{"compound": "first-order saddle point in the aqueous H₃O⁺ acid hydrolysis of the Nb-O bond of the NbO(OH)₂-ONbO(OH)₂ cluster modelling Nb₂O₅", "system": "3 further explicit waters, etchant at 1 mol/L, hydrolysis; at this point: Nb-O breaks", "method": "ωB97M-V/SMD//B3LYP-D4", "leaving O atom charge (IAO) [e]": -0.64}